DFT results

| compound | space group | functional | minimum Sc–C interatomic distance [Å] | minimum Sc–O interatomic distance [Å] |
|---|---|---|---|---|
| Sc₄CO₃ | Pm3̄m, cubic | r2SCAN | 2.25 | 2.25 |